Q: What does r²SCAN give for La2Ir2Au in Immm?
A: The 5d orbital population per Au atom (occupied states) is 9.6 and the barycentre of the filled part of the Au 5d band referenced to the Fermi energy is -4.99 eV.

Q: What does r²SCAN give for GaRh$_2$Sc in P4/mmm?
A: The 3d orbital population per Sc atom (occupied states) is 1.8, the barycentre of the filled part of the Sc 3d band referenced to the Fermi energy is -3.08 eV, the 4d orbital population per Rh atom (occupied states) is 8.4, the barycentre of the filled part of the Rh 4d band referenced to the Fermi energy is -2.85 eV, the 4s orbital population per Ga atom (occupied states) is 1.1 and the barycentre of the filled part of the Ga 4s band referenced to the Fermi energy is -7.61 eV.

Q: What does r²SCAN give for Cu6AgGa6 in Immm?
A: The 3d orbital population per Cu atom (occupied states) is 9.7, the barycentre of the filled part of the Cu 3d band referenced to the Fermi energy is -3.85 eV, the 4d orbital population per Ag atom (occupied states) is 9.8, the barycentre of the filled part of the Ag 4d band referenced to the Fermi energy is -5.22 eV, the 4s orbital population per Ga atom (occupied states) is 1.3 and the barycentre of the filled part of the Ga 4s band referenced to the Fermi energy is -6.61 eV.

Q: What does r2SCAN+U give for La$_2$O$_6$ScV in P2$_1$/c?
A: The 5d orbital population per La atom (occupied states) is 1.1, the normalized first moment of the occupied La 5d projected density of states about the VBM is -4.25 eV, the 4f orbital population per La atom (occupied states) is 0.2, the normalized first moment of the occupied La 4f projected density of states about the VBM is -3.31 eV, the 3d orbital population per Sc atom (occupied states) is 1.2 and the normalized first moment of the occupied Sc 3d projected density of states about the VBM is -4.27 eV.

Q: What does r²SCAN give for EuGe$_2$ in Cmmm?
A: The 5d orbital population per Eu atom (occupied states) is 1.7, the barycentre of the filled part of the Eu 5d band referenced to the Fermi energy is -3.22 eV, the 4f orbital population per Eu atom (occupied states) is 6.8, the barycentre of the filled part of the Eu 4f band referenced to the Fermi energy is -0.49 eV, the 4s orbital population per Ge atom (occupied states) is 1.3 and the barycentre of the filled part of the Ge 4s band referenced to the Fermi energy is -8.74 eV.

Q: What does r2SCAN+rVV10 give for BaCaMnTe3 in Cmcm?
A: The 5p orbital population per Te atom (occupied states) is 5.2 and the normalized first moment of the occupied Te 5p projected density of states about the VBM is -1.66 eV.

Task: estimate the r2SCAN+rVV10 result for Cl$_3$NpO in P4$_2$/mnm.
Answer: 6d orbital population per Np atom (occupied states) 1.6, normalized first moment of the occupied Np 6d projected density of states about the VBM -3.29 eV, 5f orbital population per Np atom (occupied states) 3.7, normalized first moment of the occupied Np 5f projected density of states about the VBM -1.42 eV, 2p orbital population per O atom (occupied states) 4.4 and normalized first moment of the occupied O 2p projected density of states about the VBM -3.73 eV

Task: estimate the r2SCAN+U+rVV10 result for RbPbCo2Br8 in R-3.
Answer: 4p orbital population per Rb atom (occupied states) 6.0, barycentre of the filled part of the Rb 4p band referenced to the Fermi energy -9.63 eV, 6s orbital population per Pb atom (occupied states) 1.8, barycentre of the filled part of the Pb 6s band referenced to the Fermi energy -6.84 eV, 6p orbital population per Pb atom (occupied states) 1.5 and 3d orbital population per Co atom (occupied states) 7.3

Task: estimate the r²SCAN result for Ca$_2$GaGe$_4$Ir$_3$ in P$\bar{4}$m2.
Answer: 4s orbital population per Ge atom (occupied states) 1.4, barycentre of the filled part of the Ge 4s band referenced to the Fermi energy -9.40 eV, 4p orbital population per Ge atom (occupied states) 2.9 and barycentre of the filled part of the Ge 4p band referenced to the Fermi energy -3.96 eV

Task: estimate the r2SCAN+rVV10 result for Rb2YNpTe4 in P2/m.
Answer: 5s orbital population per Te atom (occupied states) 1.7, normalized first moment of the occupied Te 5s projected density of states about the VBM -10.43 eV, 5p orbital population per Te atom (occupied states) 4.8 and normalized first moment of the occupied Te 5p projected density of states about the VBM -2.08 eV

Q: What does r²SCAN give for La2WCrC3 in Cm?
A: The 2p orbital population per C atom (occupied states) is 3.2 and the barycentre of the filled part of the C 2p band referenced to the Fermi energy is -3.27 eV.

Q: What does r2SCAN+U give for Co$_6$F$_{11}$O in P1?
A: The 3d orbital population per Co atom (occupied states) is 7.1, the normalized first moment of the occupied Co 3d projected density of states about the VBM is -2.64 eV, the 2p orbital population per O atom (occupied states) is 5.0, the normalized first moment of the occupied O 2p projected density of states about the VBM is -2.72 eV, the 2p orbital population per F atom (occupied states) is 5.7 and the normalized first moment of the occupied F 2p projected density of states about the VBM is -4.42 eV.

Q: What does r²SCAN give for Ag$_2$In$_9$Sr$_3$ in Immm?
A: The 4d orbital population per Ag atom (occupied states) is 9.8, the barycentre of the filled part of the Ag 4d band referenced to the Fermi energy is -5.15 eV, the 5s orbital population per In atom (occupied states) is 1.2, the barycentre of the filled part of the In 5s band referenced to the Fermi energy is -5.86 eV, the 5p orbital population per In atom (occupied states) is 2.4 and the barycentre of the filled part of the In 5p band referenced to the Fermi energy is -2.77 eV.

Q: What does r²SCAN give for TiV3Ge2C2 in P3m1?
A: The 4p orbital population per Ge atom (occupied states) is 2.9, the barycentre of the filled part of the Ge 4p band referenced to the Fermi energy is -3.70 eV, the 2p orbital population per C atom (occupied states) is 3.3 and the barycentre of the filled part of the C 2p band referenced to the Fermi energy is -4.44 eV.

Task: estimate the r²SCAN result for Ga$_4$ScZn in Immm.
Answer: 4p orbital population per Ga atom (occupied states) 2.3 and barycentre of the filled part of the Ga 4p band referenced to the Fermi energy -3.91 eV

Q: What does r2SCAN+U+rVV10 give for VO(HPO4)·2H2O in P21/c?
A: The 2p orbital population per O atom (occupied states) is 5.0 and the normalized first moment of the occupied O 2p projected density of states about the VBM is -4.39 eV.